Computed values

La3CuAl4 (Pmmn, #59); r²SCAN; plasma frequency ω_p 2.27 eV; r.m.s. Fermi speed 2.81 ×10⁵ m/s; electrical resistivity times electron MFP 28.9 ×10⁻¹⁶ Ω m²; lowest plasma frequency ω_p 1.70 eV; max. plasma freq. 2.72 eV; product of bulk resistivity and mean free path (ρ_0λ) along the optimal axis 21.7 ×10⁻¹⁶ Ω m²
ordered CuTe0.75S0.25 (Pmn2_1, #31); r²SCAN; N_3d(E_F) of Cu in states/(eV·Cu atom) 0.40; N_5s(E_F) of Te in states/(eV·Te atom) 0.012; N_5p(E_F) of Te in states/(eV·Te atom) 1.03; N_3p(E_F) of S in states/(eV·S atom) 0.55
La6PdAg (I4/mmm, #139); r²SCAN; plasma frequency ω_p 2.92 eV; r.m.s. Fermi speed 2.86 ×10⁵ m/s; electrical resistivity times electron MFP 18.3 ×10⁻¹⁶ Ω m²; lowest plasma frequency ω_p 2.86 eV; max. plasma freq. 2.95 eV; product of bulk resistivity and mean free path (ρ_0λ) along the optimal axis 16.9 ×10⁻¹⁶ Ω m²
NbMo2Te6 (C2/m, #12); r2SCAN+rVV10; plasma frequency ω_p 0.51 eV; r.m.s. Fermi speed 2.50 ×10⁵ m/s; electrical resistivity times electron MFP 497 ×10⁻¹⁶ Ω m²; lowest plasma frequency ω_p 0.18 eV; max. plasma freq. 0.66 eV; product of bulk resistivity and mean free path (ρ_0λ) along the optimal axis 311 ×10⁻¹⁶ Ω m²
K14Ba2O9 (P-3, #147); r²SCAN; principal component of the electric field gradient at the barium site -2.31 ×10²¹ V/m²; quadrupole asymmetry parameter for barium 0.00; magnitude of the Ba quadrupole coupling constant 13.2 MHz; max. NQR freq. (Ba) 6.58 MHz
Y3Pd3Al8 (C2/m, #12); r²SCAN; Y 4d electron count per atom (filled states) 2.2; centre of gravity of the occupied Y 4d states with respect to the Fermi energy -2.42 eV; Pd 4d electron count per atom (filled states) 9.3; centre of gravity of the occupied Pd 4d states with respect to the Fermi energy -3.92 eV; Al 3p electron count per atom (filled states) 2.2; centre of gravity of the occupied Al 3p states with respect to the Fermi energy -3.23 eV
L12 ZrRh3; r²SCAN (remark: metallic, and in good metals electrons carry most of the heat); electronic thermal conductivity from the Wiedemann–Franz law at 300 K 62 W m-1 K-1; bulk/shear modulus ratio 1.91; longitudinal sound velocity v_L 5.98 km/s; transverse sound velocity 3.32 km/s; average speed of sound 3.70 km/s; Θ_D 444 K; minimum lattice thermal conductivity 1.1 W m-1 K-1 [experiment: Debye temperature 436 K (calorimetric)]
Y2PdCuAl4 (Amm2, #38); r²SCAN; ε_2^inter(0.5 eV) 22; ε_2^inter(0.75 eV) 24; ε_2^inter(1 eV) 28; ε_2^inter(1.25 eV) 37; ε_2^inter(1.5 eV) 33; ε_2^inter(2 eV) 22
Ti2NbV (F-43m, #216); r²SCAN; bare conduction-electron plasma energy E_p 3.85 eV; energy of the lowest-lying plasmon 9.51 eV; solar absorptance of an opaque sample 44 %; visible transmittance T_vis at a film thickness of 10 nm 25 %; mean imaginary part of the interband dielectric function from 800 to 2500 nm 37
SrAsS3 (P1); r2SCAN+rVV10; V/N 27.5 Å³ per atom
RbNaNpCl6 (P-31c, #163); HSE06; computed smallest direct band-gap energy E_g,dir 3.72 eV
CaCoO3 (P-1); r2SCAN+U; Néel point 9.7 K; magnetic ordering temperature in the mean-field approximation 18 K; Weiss temperature -12 K; energy span of the magnon dispersion 13 meV; maximum spin wave speed c_max 3.5 km/s; smallest spin wave velocity 1.0 km/s [experiment: CaCoO3 (orthorhombic perovskite, Pnma): Néel temperature 95 K]
PdBiAs (P2_13, #198); HSE06; computed electronic band gap E_g with SOC included 0.00 eV
TiMnPt14 (P4/mmm, #123); r²SCAN; density of states at the Fermi level with spin-orbit coupling 1.05 per eV per atom; atomisation energy per atom including spin-orbit effects 5.36 eV per atom
CaMg2PtAl3Ge2 (Amm2, #38); r²SCAN; Pt 5d electron count per atom (filled states) 9.1; centre of gravity of the occupied Pt 5d states with respect to the Fermi energy -4.01 eV; Al 3p electron count per atom (filled states) 2.4; centre of gravity of the occupied Al 3p states with respect to the Fermi energy -3.68 eV; Ge 4s electron count per atom (filled states) 1.5; centre of gravity of the occupied Ge 4s states with respect to the Fermi energy -8.50 eV
CsRbSnTeSe2 (C2/m, #12); r2SCAN+rVV10; Sn 5p electron count per atom (filled states) 2.1; Te 5s electron count per atom (filled states) 1.8; centre of gravity of the occupied Te 5s states with respect to the top of the valence band -9.68 eV; Te 5p electron count per atom (filled states) 4.8; centre of gravity of the occupied Te 5p states with respect to the top of the valence band -0.83 eV; Se 4p electron count per atom (filled states) 4.8
WP5O15 (P2_1/m, #11); r2SCAN+U+rVV10; N_v at 300 K 1.4e+21 cm⁻³; E(VB) − E(VB−1) in the spin channel of the valence-band maximum 0.00 eV
Na7O2I3 (Cmmm); HSE06; computed smallest direct band-gap energy E_g,dir 3.38 eV; computed electronic band gap E_g with SOC included 3.33 eV; computed minimum direct band gap with spin-orbit coupling 3.33 eV
C24H44Cu2O10 (P-1, #2); r2SCAN+rVV10; second-order elastic constant C24 -2.0 GPa; second-order elastic constant C25 -1.4 GPa; second-order elastic constant C26 -0.5 GPa; second-order elastic constant C34 -1.5 GPa; second-order elastic constant C35 0.6 GPa; second-order elastic constant C36 -0.1 GPa
PtAgIn4 (P4/mmm); r²SCAN; second-order elastic constant C11 115 GPa; second-order elastic constant C12 56.0 GPa; second-order elastic constant C13 62.8 GPa; second-order elastic constant C33 101 GPa; second-order elastic constant C44 30.0 GPa; second-order elastic constant C66 23.8 GPa
Sr3LaTi4O12 (Amm2, #38); r2SCAN+U; density of states at the Fermi level 0.15 per eV per atom
L21 MgNi2Sn; r²SCAN; second-order elastic constant C11 164 GPa; second-order elastic constant C12 112 GPa; second-order elastic constant C44 89.0 GPa
AuZnIn (F-43m, #216); r²SCAN; V/N 20.8 Å³ per atom
CaCd3O4 (Pm-3m, #221); r²SCAN; computed smallest direct band-gap energy E_g,dir 1.51 eV